DFT results

We ran HISS on H_i close to the Ge(001)–GeO₂ boundary (d = 1.9 Å from interface 2 into a-GeO₂, bonding: 1 O (q = +1), 1 Ge (q = -1)) (remark: one site in one model; one charge is only metastable; its rebonding leaves an atom further out short of a bond; the same calculation in HSE06 missed its lab check) and found that its thermodynamic charge-state transition energy (+1/-1) from the top of the germanium valence band is 0.98 eV.